rhombohedral Zr$_6$Mo [R$\bar{3}$] | PBEsol | E$_f$ 0.02 eV atom⁻¹
orthorhombic TlPbBr$_3$ [Pnma] | HSE06 | E$_f$ -1.03 eV atom⁻¹
hexagonal NiAgPd$_3$Al [P$\bar{6}$m2] | LDA (remark: doubtful: it includes the strain energy of another functional's geometry) | E$_f$ -0.23 eV atom⁻¹
orthorhombic Zn$_3$HgS$_3$Se [Amm2] | PBEsol | E$_f$ -0.63 eV atom⁻¹
rhombohedral LuAsO$_3$ [R3m] | LDA | E$_f$ -2.63 eV atom⁻¹
triclinic BaLaZnNbO$_6$ [P1] | PBEsol | E$_f$ -2.80 eV atom⁻¹
cubic ReFe$_2$Al [F$\bar{4}$3m] | SCAN (remark: doubtful) | E$_f$ -0.09 eV atom⁻¹
tetragonal Mn$_2$Ir$_3$Zn [P4/mmm] | MACE-MPA-0 (machine-learned potential) (remark: not the ground state) | E$_f$ -0.20 eV atom⁻¹
trigonal Sr$_2$CN$_2$F$_2$ [P$\bar{3}$m1] | rSCAN | E$_f$ -2.38 eV atom⁻¹
orthorhombic LaY$_2$O$_4$ [Cmcm] | vdW-DF-cx (remark: doubtful: it includes the strain energy of another functional's geometry) | E$_f$ -3.57 eV atom⁻¹
trigonal CrIrGa [P3m1] | r²SCAN | E$_f$ -0.25 eV atom⁻¹
hexagonal Hf$_2$InN [P6$_3$/mmc] | PBEsol | E$_f$ -1.18 eV atom⁻¹